Computed values

[HSE06 hybrid DFT] cubic Sc2O3 (Ia-3), Br at the O position (Br_O): minimum Br–O interatomic distance in charge state +5 = 1.71 Å, Br off-site displacement, q = +5 = 1.84 Å, minimum Br–O interatomic distance in charge state +3 = 1.80 Å, Br off-site displacement, q = +3 = 0.75 Å, minimum Br–O interatomic distance in charge state +2 = 2.29 Å, Br off-site displacement, q = +2 = 0.58 Å